compound	space group	case	functional	remark	result
CoPt₂Cu₅	I4/mmm	-	MACE-MPA-0 (machine-learned potential)	without LO-TO splitting	top zone-centre optical mode 229 cm^-1
Ta₂Mo₅Co	Pmmm	same cell size and shape as W₂Mo₅Co	hybrid DFT (HSE06)	-	density of states within about 0.2 eV of the Fermi energy 0.388 states/eV per atom; spin polarisation in the vicinity of the Fermi level 0.43 %; maximum local spin moment 1.878 μB
Co₃Pd₅	P2/m	-	vdW-DF2	not the ground state	density of states within about 0.4 eV of the Fermi energy 1.543 states/eV per atom; maximum local spin moment 1.736 μB
Sc₂InS	R-3m	-	DFT (r2SCAN)	-	density of states within about 0.2 eV of the Fermi energy 0.487 states/eV per atom; average vF 4.064 10⁵ m/s; Voigt–Reuss–Hill shear modulus 46.45 GPa; polycrystalline Young's modulus (Hill) 117.0 GPa; single-crystal elastic constant C11 140.7 GPa; single-crystal elastic constant C12 34.61 GPa